First-principles data

Calculations on an Ag$_{\mathrm{i}}$ center in Hf (P6$_3$/mmc) with DFT (r2SCAN) (remark: not checked against measurements) yield a solution energy (against bulk Ag) of 3.56 eV. With DFT (r2SCAN), we obtain for argon trapped by the carbon vacancy in WC (P-6m2) (Ar next to 6 W and 8 C, including the vacancy's formation, Ar taken from Ar gas, removed C referred to the pure element) (remark: not checked against measurements) a solution energy (without zero-point energy) of 11.25 eV and a solution energy (with zero-point energy) of 11.32 eV. Calculations on a Br$_{\mathrm{i}}$ center in Ni$_2$Si (Pnma) (most stable site, Br taken from Br2 gas) with RPBE on rescaled r2SCAN geometries (remark: not checked against measurements; the whole cell distorts with the interstitial, so it may depend much on the cell's size; the small cell strains the interstitial, raising its energy) yield a solution energy (without zero-point energy) of 7.08 eV and a solution energy (with zero-point energy from r2SCAN) of 7.10 eV. With DFT (r2SCAN), we obtain for an Ag$_{\mathrm{i}}$ center in V$_2$N (P-31m) (remark: not checked against measurements) a solution energy (against bulk Ag) of 6.92 eV. With r2SCAN+rVV10 on rescaled r2SCAN geometries, we obtain for sulfur trapped by the tantalum vacancy in TaN (P-6m2) (S next to 2 N, including the vacancy's formation, S taken from H2S with release of H2, removed Ta referred to the pure element) (remark: not checked against measurements) a solution energy (without zero-point energy) of 6.56 eV and a solution energy (with zero-point energy from r2SCAN) of 6.47 eV. With RPBE on r2SCAN geometries, we obtain for a Ca$_{\mathrm{Ta}}$ center in Ta$_4$N$_5$ (I4/m) (rich limits set by the pure elements or spontaneous vacancies, ignoring other compounds) (remark: not checked against measurements) a solution energy (Ta-rich, Ca from bulk Ca) of 0.71 eV and a solution energy (N-rich, Ca from bulk Ca) of -1.06 eV. With r2SCAN+rVV10 on r2SCAN geometries, we obtain for tungsten interstitial in hydrogenated SiCN glass, 39 at.% hydrogen (charge +2, Fermi level at mid-gap, mean over cells' lowest sites) (remark: not checked against measurements; the glass is a bond-switching model; the glass settled further in some cells) a solution energy (against bulk W) of 5.91 eV and a solution energy (against a free W atom) of -2.44 eV. Calculations on Y on Ta's site in TaC (Fm-3m) with PBEsol on r2SCAN geometries (remark: not checked against measurements) yield a solution energy (against bulk Y and bulk Ta) of 0.69 eV. Calculations on Ti on Al's site in PtAl2 (Fm-3m) with RPBE on r2SCAN geometries (remark: not checked against measurements) yield a solution energy (against bulk Ti and bulk Al) of 0.46 eV. With HSE06 on r2SCAN geometries, we obtain for an extra Mn atom in amorphous Si3N4 (charge +1, Fermi level at mid-gap, mean over cells' lowest sites) (remark: not checked against measurements; a learned potential made the glass; the guest binds to a flaw of the glass in some cells) a solution energy (against a free Mn atom) of -2.47 eV. With PBEsol on rescaled r2SCAN geometries, we obtain for oxygen trapped by the hafnium vacancy in HfB$_2$ (P6/mmm) (O next to 1 B, including the vacancy's formation, O taken from O2 gas, removed Hf referred to the pure element) (remark: not checked against measurements) a solution energy (without zero-point energy) of 5.05 eV and a solution energy (with zero-point energy from r2SCAN) of 5.10 eV. With PBEsol on r2SCAN geometries, we obtain for an Os$_{\mathrm{Si}}$ center in RhSi (Pnma) (remark: not checked against measurements) a solution energy (against bulk Os and bulk Si) of 4.67 eV.